DFT results

SevenNet-0 (machine-learned potential) gives a sheet of VCrCl6 (remark: doubtful: the cell and its end members may not have kept one structure) a mixing enthalpy ΔH_mix with respect to CrCl₃ and VCl₃ in the same 2D structure of 5.389 meV per atom.